Computed values

Task: estimate the DFT (PBEsol) result for MgHgBeS3 (P3m1, trigonal).
Answer: ΔHf -0.8 eV atom⁻¹

Q: What does PET-OMAD-S (machine-learned potential) give for PbSn2ZnTe4 (P4mm, tetragonal)?
A: The ΔHf is -0.2 eV atom⁻¹.

Task: estimate the hybrid DFT (HSE06) result for ScNi2TaO6 (R3, rhombohedral).
Answer: ΔHf -2.6 eV atom⁻¹

Task: estimate the DFT (PBEsol) result for La2Y4Li5Cd (I4/mmm).
Answer: ΔHf 0.1 eV atom⁻¹

Q: What does r²SCAN+rVV10 give for Ag7In (Fm-3m, cubic)?
A: The ΔHf is 0.0 eV atom⁻¹.

Task: estimate the DFT (r2SCAN) result for Ti6NbWFe4 (I4/mmm, tetragonal).
Answer: ΔHf -0.1 eV atom⁻¹

Task: estimate the rev-vdW-DF2 result for C12H14N4O6Zn (P-1) (remark: doubtful: it includes the strain energy of another functional's geometry).
Answer: ΔHf -0.4 eV atom⁻¹

Q: What does DFT (PBEsol) give for BaLa2Ir (R-3m)?
A: The ΔHf is -0.4 eV atom⁻¹.

Task: estimate the PET-OMat-S (machine-learned potential) result for Ba2Mg4InSn3 (P-4m2, tetragonal).
Answer: ΔHf -0.5 eV atom⁻¹

Q: What does DFT (r2SCAN) give for Ti2CoAg (I4/mmm, tetragonal) (remark: doubtful)?
A: The ΔHf is 0.0 eV atom⁻¹.

Q: What does hybrid DFT (HSE06) give for Co3PdNi2 (P2/m, monoclinic)?
A: The ΔHf is -0.2 eV atom⁻¹.

Q: What does r²SCAN+D3(BJ) give for As3SbSTe5 (R3m, rhombohedral)?
A: The ΔHf is 0.0 eV atom⁻¹.

Q: What does SevenNet-0 (machine-learned potential) give for Bi4SiSe8 (F-43m, cubic)?
A: The ΔHf is -0.4 eV atom⁻¹.

Task: estimate the PET-MAD-S 1.6 (machine-learned potential) result for B7Bi3As2Sb2 (R3m, rhombohedral).
Answer: ΔHf 0.5 eV atom⁻¹

Q: What does hybrid DFT (HSE06) give for LaCu3Al2 (P6/mmm)?
A: The ΔHf is -0.3 eV atom⁻¹.

Q: What does PET-OMat-S (machine-learned potential) give for WAu5 (Cmmm, orthorhombic)?
A: The ΔHf is 0.3 eV atom⁻¹.

Q: What does DFT (r2SCAN) give for K2NaHfOF5 (I4mm, tetragonal)?
A: The ΔHf is -3.4 eV atom⁻¹.

Q: What does rVV10 give for TaNbHf2Se6Te2 (P3m1)?
A: The ΔHf is -0.9 eV atom⁻¹.

Task: estimate the rev-vdW-DF2 result for RbVOCl4 (C2, monoclinic).
Answer: ΔHf -1.8 eV atom⁻¹

Q: What does AM05 give for Sc5PdGe4 (P4/mmm, tetragonal) (remark: doubtful: it includes the strain energy of another functional's geometry)?
A: The ΔHf is -0.7 eV atom⁻¹.

Q: What does optPBE-vdW give for TaTi4W5 (P4/mmm, tetragonal)?
A: The ΔHf is 0.0 eV atom⁻¹.

Q: What does DFT (r2SCAN) give for Sc4Ti2N (I4/mmm)?
A: The ΔHf is -0.3 eV atom⁻¹.

Task: estimate the hybrid DFT (HSE06) result for FeAlSi2 (Cmcm, orthorhombic) (remark: doubtful: it includes the strain energy of another functional's geometry).
Answer: ΔHf 0.0 eV atom⁻¹

Task: estimate the PET-OMAD-S+D3(BJ) (machine-learned potential) result for BiAsTe3 (C2/m, monoclinic).
Answer: ΔHf -0.1 eV atom⁻¹

Task: estimate the OFR2 result for Cs2NiTe2 (C2/m) (remark: doubtful: it includes the strain energy of another functional's geometry).
Answer: ΔHf -0.7 eV atom⁻¹

Q: What does HSE06+D3(BJ) give for C20H14P2O2 (P-1) (remark: doubtful: it includes the strain energy of another functional's geometry)?
A: The ΔHf is 0.0 eV atom⁻¹.

Task: estimate the optB88-vdW result for WHfS2Se2 (P3m1, trigonal) (remark: doubtful: it includes the strain energy of another functional's geometry).
Answer: ΔHf -1.1 eV atom⁻¹

Q: What does DFT (r2SCAN) give for Hf2Zr2O (P4/mmm, tetragonal)?
A: The ΔHf is -1.2 eV atom⁻¹.

Q: What does MS2 give for Pb4HfZr3S12 (Pm, monoclinic) (remark: doubtful: it includes the strain energy of another functional's geometry)?
A: The ΔHf is -1.2 eV atom⁻¹.

Q: What does DFT (PBEsol) give for Mg2STe (Cm, monoclinic) (remark: doubtful: it relaxed to a cell whose proportions differ from the given one's by over 8%)?
A: The ΔHf is -1.1 eV atom⁻¹.

Task: estimate the vdW-DF-cx result for Cu4STe3 (P4mm) (remark: doubtful: it includes the strain energy of another functional's geometry).
Answer: ΔHf 0.0 eV atom⁻¹

Q: What does DFT-LDA give for MgCd5S2Te4 (P3m1, trigonal)?
A: The ΔHf is -0.5 eV atom⁻¹.